With r2SCAN ΔSCF on r2SCAN+rVV10 geometries, we obtain for an O atom (bonded to H and C, and to La of the surface; donating an H bond to O) of intact adsorbed hexafluoroacetylacetone (enol) on hydroxylated hexagonal La₂O₃(0001) (10.0 OH/nm²) (at a coverage of 0.83/nm²) (remark: not checked against measurements; one of several forms of this termination; the surface is metastable, as it has a lower form; a bond of the surface opens) an initial-state part of the O 1s shift (relative to O bonded to H and C in gaseous Hhfac) of -3.02 eV. Calculations on the reaction Ge-O-H* + Ti(OMe)4 → Ge-O-Ti(OMe)3* + MeOH (next cycle's ligand exchange; following O-H* + GeCl4 → O-GeCl3* + HCl and then O-GeCl3* + H2O → O-GeCl2(OH)* + HCl and then O-GeCl2(OH)* + H2O → O-GeCl(OH)2* + HCl and then O-GeCl(OH)2* + H2O → O-Ge(OH)3* + HCl; the grafted Ge is bonded to one O of the surface) on α-cristobalite SiO2(101) with 4.9 single silanols per nm² (1.63 nm² cell) with transition-state theory on r2SCAN+rVV10 (remark: this method missed its lab check on barriers; the products lie above the transition state) yield a log10 of the rate constant of crossing the barrier in s⁻¹ (from the adsorbed state, 100 °C) of 5.5, a log10 of the rate constant of crossing the barrier in s⁻¹ (from the adsorbed state, 200 °C) of 6.9, a log10 of the rate constant of crossing the barrier in s⁻¹ (from the adsorbed state, 300 °C) of 7.8 and a log10 of the rate constant of crossing the barrier in s⁻¹ (from the adsorbed state, 400 °C) of 8.4. With optB88-vdW//rev-vdW-DF2, we obtain for HMe-amd adsorbed on Al-terminated Ni2Al3(10-11) (HMe-amd: N,N'-dimethylacetamidine) (remark: the same calculation in rev-vdW-DF2 missed its lab check on binding energies) a harmonic free energy of adsorption at 10 Pa (200 °C) of -1.11 eV, a harmonic free energy of adsorption at 10 Pa (300 °C) of -0.78 eV and a harmonic free energy of adsorption at 10 Pa (400 °C) of -0.46 eV. With PBEsol ΔSCF on HSE06 geometries, we obtain for the mean line of the regular O atoms inside the amorphous HfO2 in a stack of HfO₂/SiO₂ bilayer on (001)-oriented Si₀.₅Ge₀.₅ epitaxially strained to the Si lattice (remark: one small model of the interface; the alloy is an ordered stand-in; includes this model's interface dipole) a core-level O 1s binding energy (from the valence band maximum of Si0.5Ge0.5, calibrated to one measured line) of 531.54 eV. With DD-r2SCAN, we obtain for the oxygen self-interstitial in rutile SnO₂ in P4₂/mnm (spin state with total moment 1 μB for defect charge +1 and 0 μB for defect charge 0) (remark: such values missed their lab check) a relaxation energy (charge +1, from the geometry of charge 0) of 1.48 eV, a Huang Rhys factor (charge +1, from the geometry of charge 0) of 56, an effective phonon energy (charge +1, along the +1/0 configuration coordinate) of 23 meV, a relaxation energy (charge 0, from the geometry of charge +1) of 1.79 eV, a Huang Rhys factor (charge 0, from the geometry of charge +1) of 55 and an effective phonon energy (charge 0, along the +1/0 configuration coordinate) of 30 meV. Calculations on the rupture of the Sn–N bond of SnF₃-NHSn(OH)₃ (a molecular model of the oxidised surface of tin nitride) by the OH⁻ anion in water (3 additional explicit water molecules, 1 M etchant, hydrolysis) with PBE0-D3(BJ)/SMD//B3LYP-D4 (remark: this method missed its lab check; rough, as its top isn't a saddle; the metal has fewer neighbors than in many solids, so may react far more easily than its film; the metal may hold too few waters; ωB97M-V's barriers on metals are below measured ones; forms with a further bridge, which can be much lower, were left out) yield a Gibbs energy barrier at 25 °C (largest rise from the reactants or any minimum reached first) of 87.4 kJ/mol and a log10 of the Eyring rate per bond in s⁻¹ (25 °C, 1 mol/L of etchant) of -2.5. With LAK on r2SCAN geometries, we obtain for a Ga atom (bonded to 4 O; 3.84 Å from the defect) at interstitial H (charge -1; as a hydroxyl; nearest metals Ga at 2.4 Å, Zn at 2.4 Å, Zn at 2.8 Å, Zn at 3.0 Å and Zn at 3.1 Å) in a-Ga-Zn-O (cation ratio Ga:Zn = 1:5) (remark: such values missed their lab check; a learned potential made the glass; metals trap two of the electrons, and in HSE06 such forms are almost never as stable as charge +1; includes a lasting rearrangement of the glass) a quadrupole coupling C_Q of ⁷¹Ga of 20.4 MHz. With DFT (r2SCAN), we obtain for an H atom (of a hydroxyl; nearest O at 0.976 and 2.02 Å; its O has Zn at 1.97 Å (which has 4 O), Zn at 2.08 Å (5 O), Zn at 2.21 Å (5 O)) at interstitial H (charge +1; as a hydroxyl; nearest metals Zn at 2.4 Å, Zn at 2.5 Å, Zn at 2.5 Å, Zn at 2.7 Å and In at 3.2 Å) in amorphous indium gallium zinc oxide with an atomic ratio of In:Ga:Zn = 1:1:4 (remark: such values missed their lab check, which had only other elements; a learned potential made the glass) a quadrupole coupling C_Q of ²H of 0.263 MHz and a field-gradient asymmetry η of 0.03. With rev-vdW-DF2, we obtain for the surface step Al(C₂H₅)₃(ads) → Al(C₂H₅)₂(ads) + C₂H₅(ads) on Al/Ir-terminated IrAl(110) with a preadsorbed Cl coverage of 6.8 nm⁻² (supercell area of 1.02 nm²) (remark: the saddle is mainly another motion than the bond's breaking) a Al-C distance in the transition state (breaking bond) of 3.43 Å, a magnitude of the transition state's imaginary frequency (rigid slab) of 16 cm-1, a net Bader charge on the adsorbate in the transition state of 0.64 e and a zero-point correction to the forward barrier of -0.01 eV. Calculations on a free-standing (001) film of 6 cation layers cut from polar orthorhombic (Pca21) HfO2 (polar axis c, 1×2 cell, with 2 × (OH⁻ added on the positive face and H⁺ added on the negative face), doped with 1 Zr for Hf per 52 Å² cell, dopants in the outermost cation layer at the polarization's positive face) with r2SCAN+rVV10 (remark: not checked against measurements) yield a mean change on doping in the bond vectors of cation layer 1 (counted from the polarization's positive face) of 0.03 Å, a mean change on doping in the bond vectors of cation layer 2 (counted from the polarization's positive face) of 0.02 Å, a mean change on doping in the bond vectors of cation layer 3 (counted from the polarization's positive face) of 0.01 Å, a mean change on doping in the bond vectors of cation layer 4 (counted from the polarization's positive face) of 0.00 Å, a mean change on doping in the bond vectors of cation layer 5 (counted from the polarization's positive face) of 0.00 Å and a mean change on doping in the bond vectors of cation layer 6 (counted from the polarization's positive face) of 0.00 Å. Calculations on interstitial O beneath the Ni-terminated (100) surface of δ-Ni₂Si (a, b, c labelled so that b < a < c, 1.9 O atoms per square nanometre, most stable site 2.15 to 4.3 Å beneath the surface) with rev-vdW-DF2 (remark: this method missed its lab check on pure metals) yield an energy relative to O on the surface of 2.58 eV. With LAK on r2SCAN geometries, we obtain for an O atom (bonded to 2 Ga and 1 Zn; 2.68 Å from the defect) at an O vacancy with one H 2.8 Å away (charge -1; as H on metal; the missing O was bonded to 1 In, 1 Ga and 2 Zn; the metals nearest to the vacant site are Ga at 1.5 Å, In at 1.8 Å, Zn at 2.7 Å, Zn at 2.9 Å and Zn at 3.0 Å) in amorphous indium gallium zinc oxide with an atomic ratio of In:Ga:Zn = 3:1:2 (remark: such values missed their lab check; a learned potential made the glass; it may ionize in a larger cell; metals trap two of the electrons, and in HSE06 such forms are almost never as stable as charge +1) a quadrupole coupling C_Q of ¹⁷O of 3.14 MHz.